{"formula": "AgPt(SO4)2", "sg": "C2/m", "xc": "DFT-HSE06", "clamped-ion dielectric permittivity ε(∞)": 3.46, "refractive index": 1.86, "birefringence magnitude": 0.098, "normal-incidence reflectivity from ε_∞": 0.090, "electronic dipole polarizability [Å³ per formula unit]": 17.0}
{"formula": "Ruddlesden–Popper Ba3O7Zr2", "xc": "DFT-r2SCAN", "remark": "without LO-TO splitting", "top zone-centre optical mode [1/cm]": 660}
{"formula": "BaBi2Mn2", "sg": "I4/mmm", "xc": "r2SCAN+rVV10", "Ba c-axis RMS displacement at 298 K [Å]": 0.159, "rms displacement of Ba perpendicular to c at 298 K [Å]": 0.121, "Mn c-axis RMS displacement at 298 K [Å]": 0.127, "rms displacement of Mn perpendicular to c at 298 K [Å]": 0.119, "Bi c-axis RMS displacement at 298 K [Å]": 0.112, "rms displacement of Bi perpendicular to c at 298 K [Å]": 0.115}
{"formula": "LaOS", "sg": "Cmce", "xc": "DFT-r2SCAN", "electron polaron coupling constant α": 2.27, "electron-polaron binding energy E_b [meV]": 108, "polaronic electron mass [m0]": 1.5, "dimensionless Fröhlich hole–phonon coupling constant": 2.44, "polaronic binding energy of a hole [meV]": 116, "hole effective mass including the polaron correction [m0]": 1.8}
{"formula": "As2Sr2Zn", "sg": "Ibam", "case": "600 K", "xc": "r2SCAN+rVV10", "phononic part of the thermal conductivity for heat flow along the crystallographic a axis [W/(m·K)]": 1.1, "κ_lat (b axis) [W/(m·K)]": 1.0, "lattice thermal conductivity κ_l in the c direction [W/(m·K)]": 1.3}
{"formula": "PbFCl-type FLaS", "xc": "DFT-r2SCAN", "La c-axis RMS displacement at 298 K [Å]": 0.080, "rms displacement of La perpendicular to c at 298 K [Å]": 0.072, "S c-axis RMS displacement at 298 K [Å]": 0.085, "rms displacement of S perpendicular to c at 298 K [Å]": 0.083, "F c-axis RMS displacement at 298 K [Å]": 0.092, "rms displacement of F perpendicular to c at 298 K [Å]": 0.098}
{"formula": "Ag5CuF8", "sg": "I-4", "xc": "DFT-r2SCAN", "high-frequency edge of the phonon DOS [1/cm]": 467, "maximum longitudinal phonon frequency at the Gamma point [1/cm]": 467, "DOS-weighted average phonon frequency ω_av [1/cm]": 179, "Debye temp. (from avg. phonon frequency) [K]": 343, "width of the largest phonon bandgap [1/cm]": 45, "zero-point vibrational energy (ZPVE) [meV per atom]": 33.3}
{"formula": "Mg3O12Si4", "sg": "Cc", "xc": "r2SCAN and r2SCAN+rVV10", "remark": "signs depend on the cell's orientation", "EO coefficient r53 [pm/V]": 0.00, "EO coefficient r31 [pm/V]": 0.00}
{"formula": "BiLaOSe2", "sg": "P4/nmm", "case": "valence-band holes", "xc": "HSE06 + spin-orbit coupling", "absolute Seebeck coefficient S(T = 300 K) at doping level N = 1e+18 cm⁻³ [μV K⁻¹]": 510, "absolute Seebeck coefficient S(T = 300 K) at doping level N = 1e+19 cm⁻³ [μV K⁻¹]": 310, "absolute Seebeck coefficient S(T = 300 K) at doping level N = 1e+20 cm⁻³ [μV K⁻¹]": 102, "absolute Seebeck coefficient S(T = 300 K) at doping level N = 1e+21 cm⁻³ [μV K⁻¹]": 54}
{"formula": "AgInMg2Se4", "sg": "Cm", "case": "300 K", "xc": "r2SCAN+rVV10", "50% thermal conductivity accumulation frequency at 100 nm grain size [1/cm]": 59, "90% thermal conductivity accumulation frequency at 100 nm grain size [1/cm]": 101}
{"formula": "Al2GaTe3", "sg": "C2/m", "case": "mobile electrons", "xc": "HSE06 + spin-orbit coupling", "absolute Seebeck coefficient S(T = 600 K) at doping level N = 1e+18 cm⁻³ [μV K⁻¹]": -633, "absolute Seebeck coefficient S(T = 600 K) at doping level N = 1e+19 cm⁻³ [μV K⁻¹]": -435, "absolute Seebeck coefficient S(T = 600 K) at doping level N = 1e+20 cm⁻³ [μV K⁻¹]": -246, "absolute Seebeck coefficient S(T = 600 K) at doping level N = 1e+21 cm⁻³ [μV K⁻¹]": -97}
{"formula": "Cd3MgSe4", "sg": "P-43m", "xc": "r2SCAN+rVV10 and r2SCAN", "square of the largest thickness-shear coupling factor k [%]": 2.9, "largest effective transverse piezoelectric coefficient of a clamped film [C m⁻²]": 0.25, "maximum thin-film energy harvesting figure of merit [GPa]": 0.8}